Q: What does DFT (PBEsol) give for a 2D form of Mo4S3O5 (remark: without LO-TO splitting)?
A: The highest phonon wavenumber at q = 0 (without LO–TO splitting) is 663 cm⁻¹.

Q: What does DFT (PBEsol) give for Cs5NaSe3 (space group P-62m) (keeping the Rb5NaSe3 lattice)?
A: The average nearest-neighbor distance ⟨dNN⟩ is 3.150 Å and the average Cs-site bond length (first coordination sphere) is 3.580 Å.